HISS predicts that Ba7B4S13 (C2/c, no. 15) has a computed HISS band gap of 3.78 eV and a computed HISS minimum direct gap minus fundamental gap of 0.01 eV.